First-principles data

O vacancy with added N near the interface of monoclinic HfO<sub>2</sub>(001) on amorphous SiO<sub>2</sub>, 0.6 Å into the amorphous SiO2 from interface 1 | HISS (remark: one site in one model; shallow levels aren't counted; the defect moves or rebonds away from this site; includes a wider rearrangement of the stack; a more oxidized form may be more stable; its depth differs with its charge) | stable charge with the Fermi level at the VBM of monoclinic HfO2 3 e | stable charge with the Fermi level at the CBM of monoclinic HfO2 -1 e